r2SCAN gives Ca3W2N6 in I4/mmm (under biaxial strain of -3.6% in the (001) plane, other dimensions fixed) a lowest zone-centre optic mode frequency (negative when imaginary) of 73.77 cm^-1.
HSE06 predicts that Ti4As5 in I4/m has a lowest zone-centre optic mode frequency (negative when imaginary) of 102.7 cm^-1.
PBEsol gives Sc2AgIn in P4/mmm (at p = 1 GPa) a lowest zone-centre optic mode frequency (negative when imaginary) of 95.75 cm^-1.
HSE06 predicts that ScInS2 in P6_3/mmc has a lowest zone-centre optic mode frequency (negative when imaginary) of 31.32 cm^-1.
PBEsol gives Ga4AlN2As3 in R3m (ε_biax = -0.5% in the (0001) plane) a lowest zone-centre optic mode frequency (negative when imaginary) of 45.32 cm^-1.
PBEsol gives SrZn2P2 in P-3m1 (at p = 3 GPa) a lowest zone-centre optic mode frequency (negative when imaginary) of 87.52 cm^-1, an orientation-averaged phonon thermal conductivity at 300 K of 11.22 W/m-K, a κL (⊥ c, 300 K) of 13.20 W/m-K, a c-axis phonon thermal conductivity κph at T = 300 K of 7.268 W/m-K and a lattice thermal conductivity (κxx + κyy + κzz)/3 at 300 K with one isotope per element of 12.03 W/m-K.
r2SCAN predicts that In4Al2PAs5 in P3m1 has a lowest zone-centre optic mode frequency (negative when imaginary) of 32.01 cm^-1.
PBEsol predicts that BeHgCd2S4 in R3m (with the lattice vectors of BeHgZn2S4) has a lowest zone-centre optic mode frequency (negative when imaginary) of -31.56 cm^-1.